DFT results

We ran r2SCAN on tetragonal Ta2Pd (P4/nmm) and found that its density of states within about 0.2 eV of the Fermi level is 0.784 states/eV per atom.

When the (101) facet of tetragonal Ru4AuAl5 (P4/mmm) (8.9 Å thick layer) is calculated with MS-B86bl, the density of states within about 0.2 eV of the Fermi level is 0.535 states/eV per atom.